## Sn_ad on free-standing ML 2H-WSe2
r2SCAN+rVV10 results
remark: not checked against measurements
binding energy of the free neutral atom to the sheet (positive if bound): 0.98 eV

## 1T-PtS2 (monolayer, free-standing), defect: K adatom
HSE06 results
remark: not checked against measurements
binding energy of the free neutral atom to the sheet (positive if bound): 2.03 eV